r2SCAN run on Pt2IrMo3 (P2/m, No. 10) finished: N(E) within ~0.4 eV of E_F = 0.554 states/eV per atom
r2SCAN run on GdNbO4 (C2/c) finished: max. atomic spin moment m_s = 6.750 μ_B